First-principles data

Calculations on interstitial carbon (C$_{i}$) in monoclinic hafnium(IV) oxide (space group P2$_1$/c, No. 14) (net magnetization 0 μB (q = 0), 1 μB (q = -1), metastable geometry for q = 0) with r²SCAN (remark: one charge is never the lowest (negative U); such energies were too low in their lab check) yield an E$_{em}$^vert (e⁻ capture, initial q = 0) of 0.25 eV and a vertical defect-to-conduction-band transition energy, initial charge -1 of 3.07 eV.
With GGA-PBEsol, we obtain for a 6-atom Ir cluster on TiN(111), with a full layer of NH in the places of the next N (unreacted with the surface) (remark: the same calculation in r2SCAN+rVV10 missed its lab check; a lower flat form between the capping groups may have been missed; a larger cell may hold a lower, longer shape; an idealized termination) an energy of the heaped or upright form less the flat-lying form of -2.51 eV.
Calculations on wz-Al$_{0.67}$Sc$_{0.33}$N with a cation-site In concentration of 16.7% (zero stress, one Al$_{24}$Sc$_{16}$In$_8$N$_{48}$ special quasirandom structure (SQS)) with GGA-PBEsol (remark: the same calculation in r2SCAN+rVV10 missed its lab check) yield a kt² of 18.4 %.
Calculations on a substitutional boron dopant complexed with a substitutional indium dopant (B$_{Si}$–In$_{Si}$) in diamond cubic elemental silicon (charge -1, spin 1/2, about C3v symmetry, nucleus: Si with 4 Si at 2.36 to 2.39 Å, 3.54 Å from the atom with the most spin, mean of 3 alike) with HSE (remark: the isotropic part lacks core polarization) yield a smallest-magnitude principal value of the ²⁹Si hyperfine tensor of -24.7 MHz, an intermediate-magnitude principal value of the ²⁹Si hyperfine tensor of -25.3 MHz and a ²⁹Si HF tensor principal value A$_{ii}$ (largest in magnitude) of -45.7 MHz.
Calculations on an O atom (bonded to 1 Hf at 1.92 Å and 2 La at 2.28 to 2.33 Å; 0.9 Å into the amorphous HfO2 from the interface) in a stack of amorphous La$_2$O$_3$/amorphous HfO$_2$ heterostructure with HSE (remark: one small model of the interface) yield a ground-state intrinsic atomic orbital (IAO) charge on the oxygen atom of -0.66 e.
With rev-vdW-DF2, we obtain for CO adlayer on the Si-terminated TaSi$_2$ (10$\bar{1}$2) facet (lateral cell area: 1.53 nm²) (remark: not checked against measurements; at best metastable in rev-vdW-DF2; lies above a mixture of thinner and denser layers in rev-vdW-DF2) a mean energy of adsorption per adsorbed species at 11.8 nm⁻² (more negative = stronger binding, zero = unbound) of -0.77 eV.
With scalar-relativistic MP2, we obtain for an isolated system of one neutral magnesium atom and one neutral mercury atom (head-on impact, CM-frame energies, lowest electronic state obtained) (remark: not checked against measurements) a closest-approach distance at 1 eV of 2.313 Å, a closest-approach distance at 3 eV of 2.006 Å, a closest-approach distance at 10 eV of 1.658 Å, a closest-approach distance at 30 eV of 1.355 Å, a closest-approach distance at 100 eV of 1.057 Å and a closest-approach distance at 300 eV of 0.801 Å.
Calculations on an isolated slab with 6 metal-atom layers built from bulk ferroelectric Pca21 Hf$_{0.5}$Zr$_{0.5}$O$_2$ in the (011) orientation (polarization along the c axis, alternating Hf/Zr layers, OH⁻ added to the positive side and H⁺ to the negative side, 1 of each per 37 Å² surface cell) with r²SCAN+rVV10 (remark: not checked against measurements) yield a layer-averaged bond length for cation layer 1 (layer 1 at the positive polar face) of 2.085 Å, a layer-averaged bond length for cation layer 2 (layer 1 at the positive polar face) of 2.133 Å, a layer-averaged bond length for cation layer 3 (layer 1 at the positive polar face) of 2.142 Å, a layer-averaged bond length for cation layer 4 (layer 1 at the positive polar face) of 2.139 Å, a layer-averaged bond length for cation layer 5 (layer 1 at the positive polar face) of 2.148 Å and a layer-averaged bond length for cation layer 6 (layer 1 at the positive polar face) of 2.087 Å.
Calculations on one H2O molecule in Y$_2$O$_3$ in non-crystalline form (site of lowest insertion energy in one supercell, nearest atom of the unperturbed glass 2.41 Å from its center, tightest contact H–O 1.55 Å) with rev-vdW-DF2 on r²SCAN+rVV10 geometries (remark: not checked against measurements; a learned potential made the glass; for the intact gas, which may also react with the glass) yield an incorporation energy relative to the isolated gas species (negative if bound) of -0.91 eV.
With r²SCAN+rVV10, we obtain for the band of the bend of OH bonded to Si (the lower in wavenumber of 2 such; one mode per cell) at the reacting site before the step O-H* + O-Hf(NEtMe)3* → (O)2Hf(NEtMe)2* + HNEtMe (earlier: Hf(NEtMe)4 binds at O-H and loses NEtMe as HNEtMe) on amorphous SiO$_2$ with 4.1 OH/nm² (A$_{cell}$ = 1.5 nm²) (remark: not checked against measurements; one small patch, and a learned potential made the glass) an infrared intensity per cell for polarization perpendicular to the surface of 1.9 km/mol.
With r²SCAN, we obtain for Ti on C's site in C (space group Fd-3m) (charge 0) (remark: such values missed their lab check) an average change in carbon 1s binding energy from its perfect-crystal value for 3 atoms 1.8 Å from the defect center (initial-state approximation) of -1.72 eV, an initial-state ΔBE(C 1s) vs. defect-free crystal (single atom at r = 2.1 Å from defect center) of -1.80 eV, an average change in carbon 1s binding energy from its perfect-crystal value for 3 atoms 2.2 Å from the defect center (initial-state approximation) of 0.57 eV, an average change in carbon 1s binding energy from its perfect-crystal value for 3 atoms 2.5 Å from the defect center (initial-state approximation) of 0.62 eV and an average change in carbon 1s binding energy from its perfect-crystal value for 5 atoms 2.6 Å from the defect center (initial-state approximation) of -0.03 eV.
Calculations on polar orthorhombic (Pca21) HfO$_2$ with Mg on 3.12% of the cation sites and compensating vacancies on 1.56% of the O sites (coherent with the (111) plane of the polar phase at -1% biaxial strain, in its own most stable orientation, one SQS supercell (Hf$_{31}$MgO$_{63}$)) with LDA (remark: not checked against measurements) yield a pseudocubic lattice parameter, shortest axis of 4.964 Å, a median of the three pseudocubic lattice parameters of 4.990 Å and a pseudocubic long-axis length of 5.153 Å.